First-principles data

interstitial O near the interface of amorphous ZrO2 on amorphous Al2O3, 4.3 Å into the amorphous ZrO2 from interface 1, bonded to 1 O + 2 Zr at charge +2, bonded to 3 Zr at charge -2 | r2SCAN meta-GGA (remark: one site in one model; its depth differs with its charge; the same calculation in HSE06 missed its lab check) | defect level (0/-2) above E_V of a-ZrO₂ 1.20 eV